Simulation summary

With PBEsol on HSE06 geometries, we obtain for an Y–Zn defect pair (Y_{Al}–Zn_{Al}) in alpha-aluminium oxide (R-3c, no. 167) (charge 0, spin 1/2, about C1 symmetry, nucleus: O with 2 Al at 1.83 to 1.90 Å, 1 Zn at 2.05 Å and 1 Y at 2.10 Å, 2.3 Å from the atom with the most spin) an isotropic ¹⁷O hyperfine coupling a of -34.7 MHz, an axial ¹⁷O hyperfine coupling b (A∥ = a + 2b) of -30.3 MHz, a quadrupole coupling eQVzz/h of ¹⁷O of 3.60 MHz and a net spin on the atom (in its Voronoi cell) of 0.189 electrons.
Calculations on Sc on Hf's site next to W on Hf's site in monoclinic HfO2 (P21/c) (charge -1, spin 1, about C1 symmetry, nucleus: O with 3 Hf at 2.13 to 2.26 Å and 1 W at 2.16 Å, 2.16 Å from the atom with the most spin) with DD-PBE0 on HSE06 geometries yield an isotropic ¹⁷O hyperfine coupling a of -0.23 MHz, an axial ¹⁷O hyperfine coupling b (A∥ = a + 2b) of -2.48 MHz, a quadrupole coupling eQVzz/h of ¹⁷O of -1.79 MHz and a net spin on the atom (in its Voronoi cell) of 0.055 electrons.
With r2SCAN on HSE06 geometries, we obtain for a Sc–H defect pair (Sc_{Zr}–H_{i}) in monoclinic zirconium oxide (charge -1, spin 1/2, about C1 symmetry, nucleus: O with 4 Zr at 2.16 to 2.28 Å, 3.98 Å from the atom with the most spin) (remark: this charge is never the stable one; in a test radical the isotropic part was over 25% off the all-electron value) an isotropic ¹⁷O hyperfine coupling a of -2.60 MHz and an axial ¹⁷O hyperfine coupling b (A∥ = a + 2b) of -2.69 MHz.